Simulation summary

Formula, Symmetry, System, Functional, Remark, Half the trace of the surface stress tensor (tensile positive) [N/m]
monoclinic La2Co2Ga2C, #12, "(100) facet, terminated by Ga (out of CoGa) over Co (out of CoGa) and La", r2SCAN, -, 1.0
tetragonal TbAu2Si2, #139, "(001) facet, terminated by half a layer of Au over Si", r2SCAN, -, 0.6
hexagonal BaAgSb, #194, "(0001) facet, terminated by half a layer of Ba over AgSb", r2SCAN+rVV10, "The ionisation energy lies outside the usual range, so it may be wrong", 0.1
tetragonal ordered Cd0.5Zn0.5S, #115, "(001) facet, terminated by half a layer of Zn over S", r2SCAN, -, -0.4
Ti3InN, Cmmm, "(010) surface, ending in half a plane of In over 2 Ti", r2SCAN, -, 2.7
tetragonal Sr2CuMnO3S, #129, "(001) facet, terminated by O over Sr", r2SCAN, -, 1.4
monoclinic Sc8CoCu2, #12, "(100) facet, terminated by Sc over Cu", r2SCAN, -, -0.5
Heusler ScCu2Ga, Fm-3m, "(100) surface, ending in half a plane of Cu over ScGa", r2SCAN, -, 1.4
monoclinic SnRuS, #14, "(010) facet, terminated by SnS over Ru", r2SCAN, -, -0.3
orthorhombic NbRuB, #51, "(311) facet, terminated by RuB over 2 B", r2SCAN, -, 3.2
trigonal GdAl2Si2, #164, "(0001) facet, terminated by Al over Si", r2SCAN, -, 1.5
monoclinic EuCu2Sn2, #12, "(40-1) facet, terminated by Cu over EuSn2", r2SCAN, -, 0.6
Ruddlesden-Popper Sr3Fe2O6, -, "(001) facet, terminated by O over Sr", r2SCAN+U, -, 1.3
Ba5Ru2O9(O2), C2/c, "(010) surface, ending in Ba (out of Ba3Ru2) over O, 4 O, Ba2Ru2 (out of Ba3Ru2) and 2 O", r2SCAN, -, 0.3
Pd5In3, Pbam, "(010) surface, ending in half a plane of PdIn over Pd", r2SCAN, -, 2.2
orthorhombic Hf3C2N, #71, "(011) facet, terminated by half a layer of N over Hf", r2SCAN, -, 0.1
NdPt, Pnma, "(001) surface, ending in NdPt over NdPt", r2SCAN, -, 1.4
orthorhombic YNiPb, #62, "(101) facet, terminated by Y over YNiPb", r2SCAN, -, 0.3
trigonal YAl2Ge2, #164, "(10-10) facet, terminated by half a layer of Y over AlGe", r2SCAN, -, 1.0
baddeleyite-type titania, -, "(001) facet, terminated by O over O and Ti", r2SCAN, -, 1.8
orthorhombic trimanganese silicide, #59, "(010) facet, terminated by half a layer of MnSi over 2 Mn", r2SCAN, -, 1.5
Mg9Si5, P63/m, "(0001) surface, ending in Mg3Si over Si", r2SCAN, -, -0.7
L12 Mg3In, -, "(110) facet, terminated by half a layer of MgIn over 2 Mg", r2SCAN, -, 0.7
Co2N, Pnnm, "(010) surface, ending in half a plane of N over Co", r2SCAN, -, 0.5
orthorhombic Ca5Ga2Sb6, #55, "(110) facet, terminated by Ga over Sb", r2SCAN+rVV10, -, 1.4
trigonal LaMgPd2Ge2, #164, "(10-12) facet, terminated by Ge over LaMgPd2", r2SCAN, -, 1.4
copper(II) molybdate-III, #2, "(111) facet, terminated by 2 O over O", r2SCAN, -, 1.1
orthorhombic Ba2In5P5, #62, "(102) facet, terminated by 2 In over 2 P", r2SCAN+rVV10, -, 0.4
pucherite (bismuth orthovanadate), -, "(001) facet, terminated by O over O and BiV", r2SCAN, -, 0.8
CaPd2Ge2, I4/mmm, "(001) surface, ending in half a plane of Ca over Ge", r2SCAN, -, 0.2
tetragonal CaLaSn, #139, "(101) facet, terminated by half a layer of Ca over La", r2SCAN, -, 0.5
In2Te3, Imm2, "(110) surface, ending in Te over In", r2SCAN+rVV10, -, 0.0